## Bi1 In1 Sb6 Te12 in P1, #1, Sn substituting for Sb (site 4 of 6), 1 in every 12 substituted
PET-OMat-S+D3(BJ) (machine-learned potential) results
substitution energy: -0.41 eV

## Ir1 Ta1 in Pmma, #51, Pt substituting for Ir (site 2 of 2), 1 in every 12 substituted
r2SCAN meta-GGA results
substitution energy: -0.16 eV